r²SCAN predicts that double perovskite barium magnesium tungstate has a shear modulus of elasticity of 82 GPa and a Young's modulus E of 205 GPa. r²SCAN gives AuNi4Hf (F-43m) a shear modulus of elasticity of 98 GPa and a Young's modulus E of 255 GPa. r²SCAN predicts that PbNi (P6_3/mmc) has a shear modulus of elasticity of 43 GPa and a Young's modulus E of 113 GPa. r²SCAN predicts that Ti5In2N3 (R-3m) has a shear modulus of elasticity of 107 GPa and a Young's modulus E of 265 GPa. r²SCAN gives Mn2Ni2GeSi (Pmc21) a shear modulus of elasticity of 74 GPa and a Young's modulus E of 188 GPa. r²SCAN gives Pd9TiLa2 (P4/mmm) a shear modulus of elasticity of 54 GPa and a Young's modulus E of 144 GPa. r²SCAN predicts that Ti5C3As2 (R-3m) has a shear modulus of elasticity of 91 GPa and a Young's modulus E of 236 GPa. r2SCAN+rVV10 gives thiospinel Rh2CuS4 a shear modulus of elasticity of 37 GPa and a Young's modulus E of 101 GPa.